With PBEsol ΔSCF on r2SCAN+rVV10 geometries, we obtain for a surface Ti atom (bonded to 6 O; 1.4 Å below the adsorbate-free surface's top heavy atom) beside reacted XeF2 (split into Xe (with no bond to the surface) and 2 × F (on Ti)) on hydroxylated anatase TiO2 (001) facet with 4.7 singly coordinated OH groups per nm² (adsorbate coverage of 0.78 per nm²) (remark: its lab check passed, but had no case like this; the real surface's full reconstruction is left out; other products may be lower; less sure for a transition metal in a compound) a Ti 2p3/2 CLS relative to the substrate component of -0.27 eV.

With r2SCAN ΔSCF on r2SCAN+rVV10 geometries, we obtain for a surface Ti atom (bonded to 8 Si, and to Cl and Al of the adsorbate; 0.1 Å above the adsorbate-free surface's top heavy atom) beside reacted AlMeCl2 (inserted into a surface bond) on pristine (001) facet of C54-type TiSi2 (adsorbate coverage of 0.64 per nm²) (remark: its lab check passed, but had no case like this; the thin slab distorts; the surface is metastable, as it has a lower form; other products may be lower) a Ti 2p3/2 CLS relative to the substrate component of 0.81 eV, an initial-state component of the Ti 2p3/2 binding energy shift with respect to the substrate line of 1.25 eV and a final-state (screening) contribution to the Ti 2p3/2 binding energy shift from the substrate line of -0.44 eV.